| compound | case | theory | remark | lowest-energy charge state when the Fermi level lies at the monolayer MoS₂ valence-band edge [e] | stable charge state with the Fermi level at the conduction band minimum of monolayer MoS₂ [e] |
|---|---|---|---|---|---|
| O vacancy with 2 N in place of 2 O beside it near the interface of amorphous HfO2 on monolayer MoS2 | d_int = 1.1 Å (in a-HfO₂, from interface #1) | HSE06+D3(BJ) | one site in one model; shallow levels aren't counted; involves a charge at which two N have bonded as N2 or its anion; the defect moves or rebonds away from this site; includes a wider rearrangement of the stack | 6 | 0.00 |